Calculated properties

Calculations on MgHgZn₂S₄ (R3m) with r2SCAN+D4 yield a mean atomic volume of 22 Å3/atom.